First-principles data

Task: estimate the GGA-PBEsol result for Si2GeSb4 [P21/m].
Answer: volume per atom 31.4 Å³/atom

Q: What does PW91 give for a sheet of C (remark: without LO-TO splitting)?
A: The ω_max(Γ) is 1588 cm⁻¹.